formula	symmetry	case	method	result
Au4Ag	No. 139	neutral Ag-on-Au antisite (next to 4 Ag and 8 Au), 25-atom cell, Ag-rich	DFT-PBEsol	E_form -0.1 eV
MgCd6ZnSe8	I-4m2	neutral Cd vacancy, 32-atom cell, from the pure elements	MACE-MPA-0 (machine-learned potential)	E_form 2.1 eV
SrCaLaFe3O9	No. 156	-	SCAN	magnetic moment per atom 0.8 μB per atom
ScBiO4	No. 13	-	MACE-MPA-0+D3(BJ) (machine-learned potential)	lowest optical phonon frequency at Γ (imaginary shown as negative) 100.0 cm⁻¹